BeSe (P4/nmm) (-1% [100] uniaxial strain) was studied in rVV10, where its softest optical mode frequency at q = 0 (negative if unstable) equals 125.2 cm⁻¹.